Calculated properties

crystal & space group & theory & ΔE_mix vs. P4̄m2 Ba₂Ga₃Al₄Ge and P4̄m2 Ba₂Ga₃Al₄Si [meV per atom] \\
\hline
tetragonal Ba₄Ga₆Al₈SiGe & I4̄2m & PBEsol & -0.390 \\